Calculated properties

In<sub>3</sub>PAsSb (space group P3m1, trigonal)
functional: PET-OMat-S (machine-learned potential)
formation energy: -0.15 eV per atom

SnGeSiN<sub>4</sub> (space group I2<sub>1</sub>2<sub>1</sub>2<sub>1</sub>, orthorhombic)
functional: PET-OMAD-S (machine-learned potential)
elastic Debye temperature: 542.5 K

Heusler Co<sub>2</sub>MnGa, uniaxially strained by +4.5% along [110]
functional: SevenNet-l3i5 (machine-learned potential)
energy relative to the unstrained cell: 11.13 meV/atom
uniaxial stress, positive in tension: 7.636 GPa

Zn<sub>7</sub>S<sub>2</sub>Se<sub>5</sub> (space group R3m, rhombohedral)
functional: Stillinger-Weber (force field)
shear modulus (Hill average): 29.85 GPa
Young's modulus (Hill average): 78.92 GPa
elastic constant C11: 114.7 GPa
elastic constant C12: 54.03 GPa
elastic constant C13: 51.69 GPa
elastic constant C33: 121.9 GPa

Mg<sub>2</sub>PbP<sub>2</sub> (space group P-4m2, tetragonal)
functional: LDA
volume: 20.9 Å³ per atom

LaPd<sub>3</sub>Se<sub>4</sub> (space group Pm-3n, cubic), under biaxial strain of +1.5% in the (110) plane, other dimensions fixed
functional: GGA-PBE
mean distance to the nearest neighbour: 2.612 Å
shortest distance from Se to its first shell of neighbours: 2.540 Å
longest distance from Se to its first shell of neighbours: 2.546 Å

La2AlGaO6 (space group R-3), at 20 GPa
functional: MACE-MPA-0 (machine-learned potential)
volume: 10.6 Å³ per atom

AuAl (space group R-3m, rhombohedral)
functional: SevenNet-0 (machine-learned potential)
formation energy: -0.36 eV per atom
observed: AuAl (β): formation enthalpy -77.4 kJ/mol